We ran one-shot HSE06 on r²SCAN+rVV10 orbitals and geometries on a freestanding Hf0.5Zr0.5O2 membrane with (001) faces and 6 cation layers, derived from the monoclinic P21/c polymorph (interleaved Hf and Zr planes, top and bottom surfaces each with 3 H2O adsorbed per 27 Å² cell) (remark: this method missed its lab check; some molecules are loosely bound and turn easily; sensitive to the arrangement of H; the k-mesh can miss a band edge) and found that its ionisation energy (from the bulk band edge, face with the higher vacuum level) is 7.85 eV.

When a (-201)-cut slab of θ-Al2O3 (C2/m) with 6 cationic layers and vacuum on both sides (2×1 slab supercell, top and bottom each binding 4 H2O per 41 Å² cell, (hkl) in the 11.8 × 2.9 × 5.6 Å setting) is calculated with r²SCAN+rVV10 (remark: the same calculation in HSE06 missed its lab check; some molecules are loosely bound and turn easily; sensitive to the arrangement of H; the k-mesh can miss a band edge), the ionisation energy (from the bulk band edge, mean of both faces) is 6.96 eV.

We ran r²SCAN+rVV10 on a free-standing (001) film of 10 cation layers cut from rutile (P42/mnm) GeO2 (2×2 cell, with 4 H2O taken up on each face per 78 Å² cell) (remark: the same calculation in HSE06 missed its lab check; sensitive to the arrangement of H; the k-mesh can miss a band edge) and found that its ionisation energy (from the bulk band edge, mean of both faces) is 6.37 eV.

When a slab model of the orthorhombic Pca21 HfO2 (100) surface (free-standing, 6 cation layers) (polar axis: c, substitution: 3 O → 2 N, substitutions per face per cell: 1, cell area: 25 Å²) is calculated with HSE06 on r²SCAN+rVV10 geometries (remark: not checked against measurements; the k-mesh can miss a band edge), the ionisation energy (mean of both faces) is 7.62 eV and the electron affinity (mean of both faces) is 3.14 eV.

We ran r²SCAN+rVV10 on a freestanding ZrO2 membrane with (101) faces and 8 cation layers, derived from the monoclinic P21/c polymorph (H2O uptake: 2 per 42 Å² per face) (remark: not checked against measurements; sensitive to the arrangement of H; the k-mesh can miss a band edge) and found that its ionisation energy (mean of both faces) is 7.16 eV, its electron affinity (mean of both faces) is 2.64 eV and its calculated band gap (counting any surface states) is 4.52 eV.